| Crystal | Space group | Method | low-frequency dielectric constant |
|---|---|---|---|
| ScTaS₄ | P2 | r2SCAN+rVV10 | 24.6 |
| Ba₂(IO₃)(OH)₃ | P31m | r2SCAN+rVV10 | 13.3 |
| Hg₃(SCN)Cl₂ | I4/mmm | r2SCAN meta-GGA | 15.1 |
| KBe2F5 | P321 | r2SCAN+rVV10 | 4.8 |
| CsNbMoO₆ | Cc | r2SCAN meta-GGA | 35.1 |
| Sr3BiN | Pm-3m | r2SCAN+rVV10 | 27.9 |
| Ba₃Ga₂Ge₄O₁₄ | P321 | r2SCAN meta-GGA | 10.2 |
| ZrV2O6Cl2 | P-3m1 | r2SCAN meta-GGA | 13.6 |
| LuYCl3 | C2/m | r2SCAN+rVV10 | 9.6 |
| genthelvite (Zn₄Be₃Si₃O₁₂S) | - | r2SCAN meta-GGA | 6.4 |
| NiSi3P4 | P-43m | r2SCAN+rVV10 | 20.5 |
| ordered LiBr₁.₅Cl₀.₅O₂ | P2 | r2SCAN+rVV10 | 5.6 |
| Ba₂HfWO₇ | Ama2 | r2SCAN+rVV10 | 26.9 |
| trigonal potassium fluorogermanate | - | r2SCAN meta-GGA | 6.3 |
| BeP2O6 | Aea2 | r2SCAN+rVV10 | 3.6 |
| Na₂Be₃O₄ | C2 | r2SCAN meta-GGA | 8.0 |